Computed values

Compound; Symmetry; System; Functional; Result
TiInNaF6; P312; oxygen-for-fluorine substitution, substitution level 1/18; HSE06; "lattice parameter along the a axis 5.722 angstrom; lattice parameter c 5.690 angstrom; avg. dopant–NN distance 1.795 angstrom; relative change in volume per atom -1.416 %"
VTiC; I-4m2; -; PBEsol; compression modulus 190 GPa
GaCo3N; R-3m; carbon-for-nitrogen substitution, substitution level 1/7; r2SCAN; "density of states N(E) averaged over approximately E_F ± 0.4 eV 0.401 states/eV per atom; spin polarisation in the vicinity of the Fermi level -40.20 %; total spin magnetic moment of the cell 23.11 μ_B; maximum local spin moment 1.122 μ_B"
ordered Hg0.4Zn0.6Te; Cm; lithium-for-mercury substitution (site 1 of 2), substitution level 1/6; HSE06; "computed widest band gap in the vicinity of the Fermi level 1.203 eV; computed energy separation between the highest filled and lowest empty states 0.000 eV"